First-principles data

| Crystal | Symmetry | Case | Theory | Remark | Result |
|---|---|---|---|---|---|
| AlMg<sub>3</sub>Pt<sub>2</sub>Y<sub>3</sub> | P-62m | (10-10)-oriented surface, 12.9 Å film | mBEEF | doubtful: it includes the strain energy of another functional's geometry | surface energy 1.23 J/m² |
| HfSi2 | C2/c | Ga substituting for Hf, 1 in 10 | HSE06 | - | density of states within about 0.4 eV of the Fermi energy 0.221 states/eV per atom |
| LiLuS<sub>2</sub> | I4<sub>1</sub>/amd | - | WC | - | calculated smallest valence-to-conduction band gap at the same k-point 1.866 eV |
| HfSi<sub>4</sub>Ta<sub>2</sub>W<sub>2</sub>Zr<sub>3</sub> | Pm | - | PBEsol | - | formation enthalpy -0.76 eV per atom |
| monoclinic SrCeI4 (strontium cerium iodide) | C2/c | (100) surface, film thickness 4.2 Å | r2SCAN | - | maximum site-projected spin moment 1.587 μ_B |
| C<sub>5</sub>Nb<sub>2</sub>Ti<sub>2</sub>W | R3m | neutral Ti vacancy (site 2 of 2), 40-atom cell, from the pure elements | r²SCAN+SOC | doubtful: it includes the strain energy of another functional's geometry | formation enthalpy 6.82 eV |
| Co<sub>3</sub>Ir<sub>3</sub>La<sub>2</sub>Rh<sub>4</sub> | Imm2 | - | PBEsol | - | V/N 16.1 Å^3/atom |
| IrNi<sub>4</sub> | - | film, in (100) orientation,, about 8 Å thick ({310} on the underlying cubic axes), with Pt for the outermost Ni | BEEF-vdW | - | magnetic moment per atom 0.55 Bohr magnetons per atom |
| SbTiV<sub>2</sub> | P4<sub>2</sub>/mmc | - | PBEsol | - | density of states within about 0.4 eV of the Fermi energy 1.181 states/eV per atom |
| Ag<sub>4</sub>Ba<sub>2</sub>GeSn<sub>3</sub> | Amm2 | - | PET-MAD-S 1.6 (machine-learned potential) | - | aggregate shear-wave velocity V<sub>S</sub> 1.800 km/s; Debye temperature from elastic constants 201.9 K |
| MoW<sub>8</sub> | I4/mmm | - | PBEsol | - | density of states within about 0.4 eV of the Fermi energy 0.526 states/eV per atom |
| Cs2ZrCl4Br2 | C2/m | - | HSE06 | - | closest atom–atom distance 2.465 Å |
| Cr<sub>2</sub>FeGaN | P4/mmm | neutral Fe-on-Cr antisite defect, 30-atom cell | PBEsol | doubtful | density of states within about 0.4 eV of the Fermi energy 0.907 states/eV per atom; electron spin polarization in an energy window around E<sub>F</sub> -10.01 %; total spin moment per cell 9.984 μ_B; maximum site-projected spin moment 1.307 μ_B |
| P | P-3m1 | isolated sheet, 2 layers | TASK | - | electron affinity χ 4.09 eV |
| Ag<sub>3</sub>Au<sub>5</sub>Sn | Imm2 | - | r²SCAN+SOC | - | formation enthalpy -0.04 eV per atom |
| AsCs<sub>2</sub>F<sub>6</sub>Rb | Fm-3m | (110)-oriented surface, 10.0 Å film | r²SCAN-L | - | calculated smallest valence-to-conduction band gap at the same k-point 3.875 eV |